First-principles data

We ran transition-state theory on optB88-vdW//r2SCAN+rVV10 on bis(1-dimethylamino-2-propoxo)copper adsorbed on bare TiN(100) slab (10 Pa gas pressure, 1.78 nm² cell) (remark: not checked against measurements; the adsorbed molecule has a nearly broken bond) and found that its log10(equilibrium coverage) of the molecularly adsorbed species at 250 °C, as a fraction of sites and with reactions neglected is 0.0.

We ran transition-state theory on r2SCAN+rVV10 on H2 adsorbed on amorphous HfO₂ at 6.7 OH·nm⁻² bearing the O-Ru(C₆H₆)(chd·H)* species left when Ru(C₆H₆)(chd) reacts with O-H* and the H goes onto the chd ring (10 Pa gas pressure, 1.19 nm² cell) (remark: not checked against measurements; one patch of a glass that a learned potential made) and found that its log10(equilibrium coverage) of the molecularly adsorbed species at 250 °C, as a fraction of sites and with reactions neglected is -7.2.

When bis(ethylcyclopentadienyl)ruthenium adsorbed on a full inhibitor layer of aniline (bound by aniline → C6H6N* + ½ H2; 4.0 per nm²), less one molecule per cell, on Ru(0001) surface covered by a quarter monolayer of oxygen on hcp sites in a (2×2) pattern (10 Pa gas pressure, 1.76 nm² cell) is calculated with transition-state theory on r2SCAN+rVV10 (remark: not checked against measurements; with estimated vibrations), the log10(equilibrium coverage) of the molecularly adsorbed species at 250 °C, as a fraction of sites and with reactions neglected is -6.8.

We ran transition-state theory on r2SCAN+rVV10 on bis(tert-butylimido)bis(dimethylamido)molybdenum adsorbed on a full inhibitor layer of butanethiol (bound by BuSH → C4H9S* + ½ H2; 6.1 per nm²) on W (110), bare (10 Pa gas pressure, 1.48 nm² cell) (remark: not checked against measurements; with estimated vibrations) and found that its log10(equilibrium coverage) of the molecularly adsorbed species at 250 °C, as a fraction of sites and with reactions neglected is -11.1.

When bis(ethylbenzene)molybdenum adsorbed on α-cristobalite SiO₂(101) with 4.9 Q³ silanols per nm² (10 Pa gas pressure, 1.63 nm² cell) is calculated with transition-state theory on HSE06-D3(BJ)//r2SCAN+rVV10 (remark: not checked against measurements), the log10(equilibrium coverage) of the molecularly adsorbed species at 250 °C, as a fraction of sites and with reactions neglected is -4.3.

We ran transition-state theory on optB88-vdW//r2SCAN+rVV10 on TiI4 adsorbed on Cu (111), bare (10 Pa gas pressure, 0.88 nm² cell) (remark: not checked against measurements) and found that its log10(equilibrium coverage) of the molecularly adsorbed species at 250 °C, as a fraction of sites and with reactions neglected is 0.0.

When tricarbonyl(2,3-dimethylbutadiene)ruthenium adsorbed on bare amorphous Al₂O₃ surface (10 Pa gas pressure, 1.11 nm² cell) is calculated with transition-state theory on HSE06-D3(BJ)//r2SCAN+rVV10 (remark: not checked against measurements; one patch of a glass that a learned potential made), the log10(equilibrium coverage) of the molecularly adsorbed species at 250 °C, as a fraction of sites and with reactions neglected is -4.2.

When MoO2Cl2 adsorbed on a full inhibitor layer of octylphosphonic acid (bound by OctPO3H2 → PC8H18O3* + ½ H2; 5.9 per nm²), less one molecule per cell, on Mo (110), bare (10 Pa gas pressure, 1.54 nm² cell) is calculated with transition-state theory on r2SCAN+rVV10 (remark: not checked against measurements; it binds more strongly between the inhibitors; the reference layer relaxed to a lower form; with estimated vibrations), the log10(equilibrium coverage) of the molecularly adsorbed species at 400 °C, as a fraction of sites and with reactions neglected is -6.8.